r2SCAN run on NiRu2PtAl4 (space group R-3m) finished: plasma frequency = 4.40 eV, rms Fermi velocity = 4.94 ×10⁵ m/s, resistivity times mean free path = 16.3 ×10⁻¹⁶ Ω m², lowest plasma frequency = 4.03 eV, highest plasma frequency = 4.58 eV, resistivity times mean free path along best axis = 15.5 ×10⁻¹⁶ Ω m²
r2SCAN run on CrN (space group I4/m) finished: resistivity times mean free path along worst axis = 53.5 ×10⁻¹⁶ Ω m²
r2SCAN+rVV10 shifted to the HSE06 gap run on C10H10O3 (space group P-1) finished: refractive index at 589 nm (at 46° from a) = 1.53, refractive index at 589 nm (at 30° from c) = 1.85, refractive index at 589 nm (at 44° from a) = 2.57
r2SCAN run on La4Ir7Ge6 (space group Im-3m) finished: nearest neighbours (Ir–Ge) = 2.60 Å, nearest neighbours (La–Ir) = 3.05 Å
r2SCAN shifted to the HSE06 gap run on FrRb4Au5 (space group P4/mmm) finished: refractive index at 589 nm (across c) = 3.12, refractive index at 589 nm (along c) = 3.27
r2SCAN+rVV10 run on FrTlBr2 (space group R-3m) finished: quadrupole coupling size (Br) = 3.14 MHz, highest NQR line (Br) = 1.57 MHz
r2SCAN run on Sr2HoSbO6 (space group P21/c) finished: electron effective mass = 0.43 m_e
r2SCAN run on ScCu4Zn2 (space group I4/mmm) finished: reflectance (450 nm) = 46 %, reflectance (550 nm) = 60 %, reflectance (633 nm) = 69 %, reflectance (650 nm) = 70 %
r2SCAN+U run on Li4CoGeO6 (space group C2) finished: electron density of states mass = 7.7 m_e, effective density of conduction states at 300 K = 5.4e+20 per cm³, distance to the next conduction band of its spin = 0.52 eV, distance to the conduction bottom of the other spin = 0.20 eV, hole mass = 2.7 m_e, hole density of states mass = 3.1 m_e
r2SCAN+U run on Fe7(AsO4)6 (space group P-1) finished: mean Bader charge (Fe) = 1.81 e, mean Bader charge (As) = 2.87 e, mean Bader charge (O) = -1.25 e
r2SCAN run on NbRh2Cu (space group P4/mmm) finished: resistivity times mean free path along worst axis = 24.6 ×10⁻¹⁶ Ω m²
r2SCAN run on Mo2Co3Ir3 (space group Pm) finished: elastic constant (C46) = -3.4 GPa
HSE06 run on C28H22N2O18Sm2 (space group P-1) (remark: 4f levels left out) finished: theoretical band gap = 4.06 eV
r2SCAN run on Ti2Pd2GaBi (space group I-42d) finished: energy above hull = 36 meV/atom, cohesive energy = 4.29 eV/atom, density = 8.46 g/cm³, formation energy with spin-orbit coupling = -0.482 eV/atom
r2SCAN run on Mg2Pd6Ag (space group P42/mnm) finished: mean Bader basin volume (Mg) = 5.5 Å³, mean Bader basin volume (Pd) = 18.4 Å³, mean Bader basin volume (Ag) = 17.6 Å³
r2SCAN+U run on MnBPO4(OH)2 (space group P3121) finished: nearest neighbours (H–O) = 0.97 Å, nearest neighbours (B–O) = 1.45 Å, nearest neighbours (P–O) = 1.52 Å, nearest neighbours (Mn–O) = 2.15 Å
r2SCAN shifted to the HSE06 gap run on Ag2Mg3(AsO4)3 (space group C2/c) finished: refractive index at 589 nm (at 11° from c) = 1.81, refractive index at 589 nm (at 11° from a) = 1.94, refractive index at 589 nm (along b) = 2.05
r2SCAN run on Ti2Co3In (space group P-3m1) finished: electrons per atom (filled shells, Ti 3d) = 2.9, band centre from the Fermi level (filled shells, Ti 3d) = -2.13 eV, electrons per atom (filled shells, Co 3d) = 7.9, band centre from the Fermi level (filled shells, Co 3d) = -2.04 eV, electrons per atom (filled shells, In 5s) = 1.2, band centre from the Fermi level (filled shells, In 5s) = -6.76 eV
HSE06 run on RbLuMnSe3 (space group Cmcm) finished: theoretical least direct gap = 3.10 eV
r2SCAN+rVV10 run on CaLa2Bi9 (space group P4/mmm) finished: unscreened plasma energy of free electrons = 5.66 eV, least unscreened plasma energy over polarisations = 5.19 eV, lowest plasmon = 13.51 eV, plasmonic quality −ε1/ε2 at 633 nm = 0.78, sunlight absorbed by an opaque piece = 28 %, daylight through a 10 nm film = 20 %
r2SCAN run on RuIr6Zn (space group P4/mmm) finished: states at the Fermi level per eV per atom of its element (Ru 4d) = 0.79, states at the Fermi level per eV per atom of its element (Ir 5d) = 0.74, states at the Fermi level per eV per atom of its element (Zn 3d) = 0.029
r2SCAN+rVV10 run on CoVTe4 (space group Pmn21) finished: states at the Fermi level = 0.31 per eV per atom
r2SCAN run on SrMg2Pt4Ge4 (space group I-42m) finished: interband ε2 (0.5 eV) = 7.9, interband ε2 (0.75 eV) = 7.1, interband ε2 (1 eV) = 13, interband ε2 (1.25 eV) = 16, interband ε2 (1.5 eV) = 19, interband ε2 (2 eV) = 19
r2SCAN run on HfNb2Pd (space group P4mm) finished: formation energy = -0.24 eV/atom